DFT results

We ran ωB97M-V//ωB97X-D3(BJ) on the metathesis reaction MoO(CH3)3Cl + Al(CH3)3 → MoO(CH3)4 + Al(CH3)2Cl in the gas phase (remark: not checked against measurements) and found that its reaction enthalpy at 298 K is -0.7 kJ/mol, its Gibbs energy of reaction at 100 °C and 1 bar is -6.1 kJ/mol, its Gibbs energy of reaction at 200 °C and 1 bar is -7.8 kJ/mol, its Gibbs energy of reaction at 300 °C and 1 bar is -9.6 kJ/mol and its Gibbs energy of reaction at 400 °C and 1 bar is -11.4 kJ/mol. When interstitial H near the interface of Si3N4 on the polar faces of GaN (2.7 Å into the amorphous Si3N4 from interface 1, the Ga face, (0001), of GaN against Si3N4, bonded to 1 N at charge +2, bonded to 1 Si at charge -1) is calculated with HISS (remark: one site in one model; a metastable level in HSE06; the defect moves or rebonds away from this site; the H stays a proton, with its electrons on the stack's own atoms; the same calculation in HSE06 missed its lab check), the transition level above valence band of GaN (+1/0) is 3.51 eV. When an isolated Mn adatom on Ag(111) under 3% biaxial tensile strain is calculated with r²SCAN+rVV10 (remark: this method missed its lab check on metal adatoms), the adsorption energy from the free atom (negative if bound) is -2.041 eV. We ran DFT-PBEsol on the band of the umbrella of CH3 bonded to C (mixed with the wag of CH2 bonded to C and O; 3 modes per cell) at the reacting site after the step O-H* + Hf(OEt)4 → O-Hf(OEt)3* + EtOH on α-cristobalite SiO2(101) with 4.9 single silanols per nm² (1.6 nm² cell) (remark: such values missed their lab check in r2SCAN+rVV10; the product may have lower forms) and found that its harmonic wavenumber (intensity-weighted mean) is 1320 cm-1.